DFT results

We ran rev-vdW-DF2 on an ordered monolayer of the thiol C7H8S (R-SH → RS* + ½ H2, R = benzyl) on bare Cu(111) substrate (packing density 5.21 molecules/nm², 2 per supercell) (remark: this kind of calculation missed its lab check; without the metal adatoms that real thiolates bind; such tilts were far too large) and found that its average inclination of the tails to the substrate normal is 15.5 deg.
We ran rev-vdW-DF2 on an ordered monolayer of the alkene C13H26 (Si-H* + R-CH=CH2 → Si-CH2CH2R*, R = undecyl) on Si(100)-(2×1):H with one H per dimer Si (packing density 3.38 molecules/nm², 2 per supercell) (remark: this kind of calculation missed its lab check; such tilts were far too large) and found that its average inclination of the tails to the substrate normal is 56 deg.